Formula	Symmetry	System	Method	Remark	Substitution energy [eV]
ferroelectric LiTaO3	No. 161	Rh(Ta) defect, 1 in 8	HSE06	doubtful: it includes the strain energy of another functional's geometry	9.83
trigonal SrSnGe	No. 156	In(Sn) defect, 1 in 9	rev-vdW-DF2	doubtful	-0.06
orthorhombic La2Cu2O5	No. 55	Ta(Cu) defect, 1 in 8	r²SCAN	-	-5.53
NaBC	P63/mmc	Ge substituting for B, 1 in 18	optB88-vdW	doubtful: it includes the strain energy of another functional's geometry	3.56
stannite Cu2CdGeSe4	-	Ta(Cd) defect, 1 in 4	GGA-PBEsol	-	1.33
orthorhombic MgVO3	No. 63	Cd(V) defect, 1 in 8	r²SCAN	-	5.14
tetragonal Cs2AgAuCl2Br4	No. 139	I(Cl) defect, 1 in 8	r2SCAN+D4	-	0.63
monoclinic Cu2CdSiS2Se2	No. 5	Bi(Cd) defect, 1 in 4	r²SCAN	-	2.35
trigonal Mg3Nb6O11	No. 164	Be(Mg) defect (4-fold site), 1 in 9	r²SCAN	-	1.40
orthorhombic Ba4Ti3O10	No. 42	P(O) defect (site 2 of 4), 1 in 20	r2SCAN+rVV10	doubtful: it includes the strain energy of another functional's geometry	5.86
cubic Fr2AgTlI6	No. 225	Mg(Tl) defect, 1 in 4	SCAN+rVV10	doubtful: it includes the strain energy of another functional's geometry	-1.69
monoclinic As2SSe2	No. 12	Si(As) defect (6-fold site), 1 in 12	rVV10	-	-0.13
tetragonal Na2RaAs2	No. 139	Si(As) defect, 1 in 18	r2SCAN+D3(BJ)+SOC	doubtful: it includes the strain energy of another functional's geometry	1.91
cubic Cs2PoAt6	No. 225	Te(Po) defect, 1 in 4	r²SCAN	-	0.49
rhombohedral TaWCo9Cu	No. 160	Zr(Ta) defect, 1 in 4	r²SCAN	-	0.17
2H-MoSe2	-	Hf(Mo) defect, 1 in 8	rVV10	-	-0.53
monoclinic SnGe2Si5	No. 6	Ga(Ge) defect (next to 3 Si and 1 Sn), 1 in 8	GGA-PBEsol	-	0.36
tetragonal Y2Pd5Si2	No. 123	As(Si) defect, 1 in 8	r2SCAN+SOC	doubtful: it includes the strain energy of another functional's geometry	0.12
Pt2Al3	P-3m1	W substituting for Pt, 1 in 18	SCAN	doubtful: it includes the strain energy of another functional's geometry	5.38
Hf3SnO8	P2	In substituting for Hf (site 1 of 3), 1 in 6	HSE06	doubtful: it includes the strain energy of another functional's geometry	9.07
rhombohedral WTi2VC4	No. 166	Fe(W) defect, 1 in 4	GGA-PBEsol	-	1.43
tetragonal Fe3Al	No. 123	Mo(Fe) defect (next to 4 Al and 10 Fe), 1 in 24	r²SCAN	doubtful: it relaxed to a cell whose proportions differ from the given one's by over 8%	0.81
alpha-PbO2	No. 60	F(O) defect, 1 in 16	GGA-PBEsol	-	-2.01
cubic Au	No. 225	W(Au) defect, 1 in 27	r²SCAN	-	2.79
rhombohedral perovskite LaCrO3	-	Pb(La) defect, 1 in 8	GGA-PBEsol	-	5.91
monoclinic TiNi3Si8	No. 12	Al(Si) defect (site 2 of 4), 1 in 24	r²SCAN	-	-0.81
Sc2CrIr5B2	P4/mbm	Ga substituting for B, 1 in 8	PET-OMat-S (machine-learned potential)	-	1.46
lautite (CuAsS)	-	Mn(Cu) defect, 1 in 8	r²SCAN	-	-0.21
anti-CdI2-type Ta2C	-	Lu(Ta) defect, 1 in 18	PET-OMat-S (machine-learned potential)	-	1.10
tetragonal YZr2N3	No. 139	O(N) defect (next to 1 Y and 5 Zr), 1 in 15	GAM	doubtful	-2.11
trigonal Hf3AlCN	No. 164	B(C) defect, 1 in 8	r²SCAN	-	1.43
tetragonal TiRh4Zn2Al	No. 123	Hf(Ti) defect, 1 in 4	HSE06	-	-0.14